Computed values

r2SCAN+rVV10 shifted to the HSE06 gap gives BaLaCuTeSe2 (Cmcm) a n∞ of 2.57, an ε∞ of 6.61, a real part of the complex refractive index at 589 nm of 2.84, a long-wavelength Δn of 0.115, a Δn at 589 nm of 0.118 and a direct absorption onset at α = 1 μm⁻¹ of 2.26 eV.